First-principles data

WMo<sub>3</sub>Se<sub>7</sub>Te (P3m1, no. 156), under 4.5 GPa pressure by r2SCAN+D3(BJ) => lattice constant a 3.281 Å, lattice constant c 25.14 Å, density 8.165 g/cm³, mean distance to the nearest neighbour 2.526 Å, mean distance from the W site to its 6 nearest neighbours 2.518 Å
AlAu2Cu9 (P-3m1) by r2SCAN => lattice constant a 5.244 Å, lattice constant c 6.435 Å, density 10.76 g/cm³, mean distance to the nearest neighbour 2.583 Å
Ag2In (Cmcm), -0.75% biaxial strain in the (001) plane by r2SCAN => lattice constant a 8.942 Å, lattice constant b 5.200 Å, lattice constant c 4.848 Å, density 9.741 g/cm³, mean distance to the nearest neighbour 2.930 Å, shortest distance from In to its first shell of neighbours 2.946 Å
MgZrN<sub>2</sub> (R-3m, no. 166) by r2SCAN => lattice constant a 3.212 Å, lattice constant c 15.37 Å, density 5.207 g/cm³, mean distance to the nearest neighbour 2.238 Å, mean distance from Mg to its 6 nearest neighbours 2.286 Å
MgScPt (Cmcm, no. 63), -1.5% (001) biaxial strain by r2SCAN => lattice constant a 4.262 Å, lattice constant b 9.113 Å, lattice constant c 5.670 Å, density 7.973 g/cm³, mean distance to the nearest neighbour 2.741 Å, shortest distance from Pt to its first shell of neighbours 2.737 Å
Ba<sub>4</sub>As<sub>2</sub>HBr (R-3m, no. 166) by r2SCAN => lattice constant a 4.757 Å, lattice constant c 43.50 Å, density 4.559 g/cm³, mean distance to the nearest neighbour 3.251 Å, shortest distance from Br to its first shell of neighbours 3.540 Å, longest distance from Br to its first shell of neighbours 3.540 Å
In<sub>6</sub>P<sub>3</sub>AsSb<sub>2</sub> (P3m1, no. 156), -1% [1-100] uniaxial strain by r2SCAN => lattice constant a 4.322 Å, lattice constant c 21.44 Å, density 5.231 g/cm³, mean distance to the nearest neighbour 2.611 Å, shortest distance from In to its first shell of neighbours 2.550 Å, longest distance from In to its first shell of neighbours 2.829 Å
YSc2InN4 (Cmmm), +0.5% biaxial strain in the (001) plane by r2SCAN => lattice constant a 6.552 Å, lattice constant b 9.426 Å, lattice constant c 3.292 Å, density 5.712 g/cm³, mean distance to the nearest neighbour 2.318 Å, shortest distance from Sc to its first shell of neighbours 2.322 Å
Cu<sub>2</sub>CdSnSe<sub>3</sub>Te (Cm, no. 8) by r2SCAN => lattice constant a 8.431 Å, lattice constant b 8.405 Å, lattice constant c 7.182 Å, density 5.788 g/cm³, mean distance to the nearest neighbour 2.494 Å, β of the conventional cell 125.4 °
LaNiZnAl (R3m, no. 160) by r2SCAN => lattice constant a 4.276 Å, lattice constant c 15.20 Å, density 6.001 g/cm³, mean distance to the nearest neighbour 2.581 Å
Ba<sub>2</sub>Y<sub>2</sub>LiAg<sub>3</sub> (I4mm, no. 107), -1% [001] uniaxial strain by r2SCAN => lattice constant a 5.434 Å, lattice constant c 15.63 Å, density 5.635 g/cm³, mean distance to the nearest neighbour 3.177 Å, shortest distance from Ag to its first shell of neighbours 3.045 Å, longest distance from Ag to its first shell of neighbours 3.846 Å
LiFeSn2O6 (R3) by HSE06 (remark: not the ground state) => lattice constant a 5.247 Å, lattice constant c 13.97 Å, density 5.924 g/cm³, mean distance to the nearest neighbour 2.010 Å, mean distance from Sn to its 6 nearest neighbours 2.070 Å
Ba<sub>3</sub>Mn<sub>2</sub>S<sub>6</sub> (I4/mmm, no. 139) by r2SCAN => lattice constant a 4.702 Å, lattice constant c 25.45 Å, density 4.215 g/cm³, mean distance to the nearest neighbour 2.588 Å
Li<sub>2</sub>GeSe<sub>3</sub> (Imm2, no. 44), +2% (001) biaxial strain by HSE06 => lattice constant a 3.986 Å, lattice constant b 12.36 Å, lattice constant c 5.845 Å, density 3.730 g/cm³, mean distance to the nearest neighbour 2.403 Å, shortest distance from Se to its first shell of neighbours 2.307 Å
BaRuNiO6 (P312) by r2SCAN => lattice constant a 5.068 Å, lattice constant c 5.611 Å, density 5.231 g/cm³, mean distance to the nearest neighbour 1.952 Å
SnSi<sub>5</sub> (P3m1, no. 156), +3% (0001) biaxial strain by r2SCAN => lattice constant a 4.095 Å, lattice constant c 9.670 Å, density 3.064 g/cm³, mean distance to the nearest neighbour 2.404 Å, shortest distance from Si to its first shell of neighbours 2.346 Å, longest distance from Si to its first shell of neighbours 2.604 Å